Q: What does mBEEF give for a (010)-oriented Sr2CdTeO6 surface in C2/m (5.7 Å thick)?
A: The conduction band minimum below the vacuum level is 4.50 eV.

Task: estimate the HSE03 result for a (001)-oriented BaCdO2 surface in Pnma (6.0 Å thick).
Answer: conduction band minimum below the vacuum level 2.94 eV

Task: estimate the r2SCAN result for a (11-20)-oriented Ca3SeC3 surface in P-6m2 (10.1 Å thick).
Answer: conduction band minimum below the vacuum level 2.44 eV

Q: What does optB86b-vdW give for the (110) surface of YTaN2O in Pmc21 (9.4 Å film)?
A: The conduction band minimum below the vacuum level is 3.52 eV.

Task: estimate the LDA result for a (110)-oriented Mg3BN3 surface in P4/mmm (8.7 Å thick).
Answer: conduction band minimum below the vacuum level 3.54 eV

Q: What does HISS give for a (11-20)-oriented Be2HgZnTe4 surface in P3m1 (10.4 Å thick)?
A: The conduction band minimum below the vacuum level is 3.25 eV.

Q: What does SCAN give for a sheet of InSbGeTe4 in R3m (2L) (remark: doubtful)?
A: The conduction band minimum below the vacuum level is 4.40 eV.

Q: What does r2SCAN give for a (11-20)-oriented NaAcPo2 surface in R-3m (7.2 Å thick)?
A: The conduction band minimum below the vacuum level is 2.92 eV.

Q: What does HSE06+D3 give for a sheet of ScSb5Se6Te3 in Cm (1 layer thick) (remark: doubtful)?
A: The conduction band minimum below the vacuum level is 3.70 eV.

Q: What does HISS give for the (100) surface of Ga2AsSb in Pmn21 (6.2 Å film)?
A: The conduction band minimum below the vacuum level is 4.55 eV.

Q: What does HSE06 give for a (10-11)-oriented InSnBr3 surface in R-3 (12.8 Å thick)?
A: The conduction band minimum below the vacuum level is 3.18 eV.

Q: What does r2SCAN give for a (11-20)-oriented CsRbAuCl surface in R3m (9.6 Å thick)?
A: The conduction band minimum below the vacuum level is 1.48 eV.

Q: What does r²SCAN+rVV10 give for the (100) surface of MgPbSe2 in C2/m (16.2 Å film)?
A: The conduction band minimum below the vacuum level is 3.31 eV.

Task: estimate the r2SCAN result for B at the Zn position in a sheet of ZnMoO4 (site fraction 1/6) (remark: doubtful).
Answer: conduction band minimum below the vacuum level 4.88 eV

Q: What does HISS give for a (010)-oriented TlCdBr3 surface in Pnma (8.2 Å thick) (remark: doubtful: a label or description may not fit the structure that was computed)?
A: The conduction band minimum below the vacuum level is 2.53 eV.

Task: estimate the PBEsol result for a (100)-oriented AgCl surface in P4_2/mnm (7.1 Å thick).
Answer: conduction band minimum below the vacuum level 4.51 eV
Experiment gives AgCl (Fm-3m) an electron affinity of 3 eV.